Computed values

LaSn2Pb (P4/mmm) by MACE-MPA-0 (machine-learned potential) -> E_form -0.53 eV/atom
CsGaS2-mC16 by DFT (PBEsol) (remark: doubtful: it includes the strain energy of another functional's geometry) -> E_form -1.19 eV/atom